Q: What does r2SCAN give for EuRuGa (P4/nmm)?
A: The product of resistivity and electron mean free path along the least favourable axis is 20.5 ×10⁻¹⁶ Ω m² and the current spin polarization is -28 %.

Q: What does r2SCAN give for beta-K2SO4-type Cs₂SeO₄?
A: The E_form is -1.56 eV per atom.
Experimentally, it has a formation enthalpy of -272.34 kcal/mol (298 K).